crystal	case	functional	remark	core-level C 1s binding-energy shift (relative to C bonded to 3 H and C in gaseous Mo(NtBu)2(NMe2)2) [eV]
α-cristobalite SiO2(101) with 4.9 single silanols per nm²	C atom (in C10H23MoN3; bonded to 3 H and C; one of 6 alike) of the adsorbed product of the step O-Mo(NtBu)2(NMe2)* + O → O-Mo(NtBu)2(NMeCH2)* + OH (earlier: Mo(NtBu)2(NMe2)2 binds at O-H and loses NMe2 as HNMe2), coverage 0.61 per nm²	HSE06 ΔSCF on r2SCAN+rVV10 geometries	not checked against measurements; the product may have lower forms	0.02